Computed values

compound & functional & remark & minimum adsorbate–surface Ta–Si distance [angstrom] & shortest bond between an Ta atom of the adsorbate and an Ta atom of the surface [angstrom] & minimum adsorbate–surface I–Si distance [angstrom] & minimum adsorbate–surface I–Ta distance [angstrom] & longest tantalum-iodine bond length in the adsorbate [angstrom] \\
\hline
surface-bound TaI₅ on silicon-terminated TaSi₂(101̄2) & rev-vdW-DF2 & some starts fell apart, so it may be short-lived & 2.55 & 3.38 & 2.60 & 2.84 & 3.05 \\